SbP (P-1), neutral P$_{Sb}$ center, 36 atoms/cell | r²SCAN+D3(BJ) (remark: doubtful: the cells may differ in a second way, such as a distortion that only some of them made, so their differences needn't come from the stated change) | density of states within about 0.4 eV of the Fermi energy: 0.137 states/eV per atom
TiPd$_7$ (C2/m), Cd$_{Pd}$ center (next to 12 Pd), 1 out of 28 | r2SCAN | density of states within about 0.4 eV of the Fermi energy: 0.751 states/eV per atom
TiMo$_8$ (I4/mmm), neutral H$_{i}$ center, 27 atoms/cell | HSE06 | density of states within about 0.4 eV of the Fermi energy: 0.404 states/eV per atom
WRu$_2$Zn (Fm-3m), neutral V$_{Zn}$ center, 32 atoms/cell | HSE06 | density of states within about 0.4 eV of the Fermi energy: 0.219 states/eV per atom